## α-cristobalite SiO2(101) with 4.9 single silanols per nm², band of the O-H stretch of OH bonded to Sn (one mode per cell) at the reacting site after the step Sn-O-H* + HfCl4 → Sn-O-HfCl3* + HCl (earlier: SnCl4 binds at O-H and loses Cl as HCl, then H2O replaces the grafted group's Cl with OH, releasing HCl (three times)), 1.6 nm² cell
r2SCAN+rVV10 results
remark: such values missed their lab check in r2SCAN+rVV10; the product may have lower forms
ν̃_harm: 3798 1/cm
band position with Morse anharmonic correction: 3613 1/cm
ω<sub>harm</sub> (D in place of H): 2765 1/cm